| formula | space group | system | method | surface energy σ [J m⁻²] |
|---|---|---|---|---|
| Rb$_{3}$VSe$_{4}$ | Pnma, No. 62 | (1 1 0) face | r²SCAN+rVV10 | 0.31 |
| MgAl$_{2}$SiN$_{4}$ | Pmn2$_{1}$, No. 31 | (1 2 0) face | DFT (r2SCAN) | 2.24 |